* AgPdMgSr in R3m, No. 160: r2SCAN electronic density of states near the Fermi level (within about 0.2 eV) 0.375 states/eV per atom, ⟨vF⟩ 7.433 10⁵ m/s
* α-WB in I41/amd, (100) surface, 6.2 Å film: r2SCAN electronic density of states near the Fermi level (within about 0.2 eV) 0.476 states/eV per atom
* MnGe2 in I4/mcm, No. 140: PBEsol electronic density of states near the Fermi level (within about 0.2 eV) 0.617 states/eV per atom, electron spin polarization in an energy window around EF 2.63 %, largest local spin magnetic moment μ_spin 1.520 μB
* Y3PtGa3Sn2 in P-62m, (10-10) surface, 18.8 Å film: r2SCAN+SOC electronic density of states near the Fermi level (within about 0.2 eV) 0.358 states/eV per atom
* ScCaSe2(100) surface in P4/nmm, No. 129, 9.9 Å thick film: HSE06 (remark: doubtful) electronic density of states near the Fermi level (within about 0.2 eV) 0.414 states/eV per atom
* Pt2Al3, (11-20) film, about 8 Å thick, with Ge for the outermost Al: r2SCAN electronic density of states near the Fermi level (within about 0.2 eV) 0.325 states/eV per atom
* ScTi2Zn6 in P6/mmm, (10-10) surface, 6.4 Å film: r2SCAN electronic density of states near the Fermi level (within about 0.2 eV) 1.115 states/eV per atom
* Al2ZnSc2 in P4/mbm, No. 127: PBEsol (remark: doubtful) electronic density of states near the Fermi level (within about 0.2 eV) 0.400 states/eV per atom
* Au8Ni in I4/mmm, No. 139: r2SCAN electronic density of states near the Fermi level (within about 0.2 eV) 0.351 states/eV per atom
* GaTi4C2S(11-20) surface in P-6m2, No. 187, 6.2 Å thick film: PBEsol electronic density of states near the Fermi level (within about 0.2 eV) 0.582 states/eV per atom
* ZrB12(001) surface in Fm-3m, No. 225, 3.7 Å thick film: optB88-vdW electronic density of states near the Fermi level (within about 0.2 eV) 0.505 states/eV per atom
* ZnAuYLa(110) surface in P4mm, No. 99, 10.2 Å thick film: r2SCAN electronic density of states near the Fermi level (within about 0.2 eV) 0.771 states/eV per atom